DFT results

nickel palladium oxide (NiPd2O5) (No. 14) by r²SCAN+U → total magnetic moment per atom 0.00 μB per atom
bismuth niobium oxide (BiNb2O7) (No. 3) by r²SCAN+rVV10 (remark: the magnetic order is undecided) → total magnetic moment per atom 0.00 μB per atom
SrC3 (C2/m) by r²SCAN+rVV10 → total magnetic moment per atom 0.00 μB per atom
Fe2AlSn (P4/mmm) by DFT (r2SCAN) → total magnetic moment per atom 0.00 μB per atom